At the r2SCAN on HSE06 geometries level, Ni on B's site in BN (F-43m) (charge 0, spin 3/2, about Td symmetry, nucleus: B with 4 N at 1.56 to 1.57 Å, 4.44 Å from the atom with the most spin, mean of 12 alike) shows a ¹¹B nuclear quadrupole coupling eQV_zz/h of -0.08 MHz and a Voronoi spin population of the atom of -0.001 electrons.